Calculated properties

r²SCAN gives an O atom (neighbours Ga at 1.94 Å (which has 5 O), In at 2.08 Å (6 O), Zn at 2.12 Å (5 O), In at 2.39 Å (6 O); 2.18 Å from the defect) at an O vacancy (charge +2; the missing O was bonded to 1 In and 3 Zn; nearest metals Zn at 2.0 Å, Zn at 2.1 Å, In at 2.3 Å, Zn at 2.6 Å and In at 3.2 Å) in InGaZnO4 (amorphous) (remark: not checked against measurements; a learned potential made the glass; without the cell's charged background, about 0.2 eV higher per unit of positive charge; with the core hole its sign may differ) an initial-state contribution to the O 1s binding energy shift from the average over O atoms in the defect-free film of 0.39 eV and an O 1s binding energy shift without final-state effects, relative to the same atom in the absence of the defect of 0.97 eV. r²SCAN gives an O atom (bonded to 3 In and 1 Zn; 3.25 Å from the defect) at an O vacancy holding two H (charge +2; as one H on metal and a hydroxyl; the missing O was bonded to 3 In and 1 Ga; nearest metals Ga at 1.7 Å, In at 2.3 Å, In at 2.6 Å, In at 2.9 Å and In at 3.3 Å) in amorphous In-Ga-Zn-O (In:Ga:Zn = 3:1:1) (remark: not checked against measurements; a learned potential made the glass; without the cell's charged background, about 0.2 eV higher per unit of positive charge; with the core hole its sign may differ) an initial-state contribution to the O 1s binding energy shift from the average over O atoms in the defect-free film of -0.16 eV and an O 1s binding energy shift without final-state effects, relative to the same atom in the absence of the defect of 0.16 eV.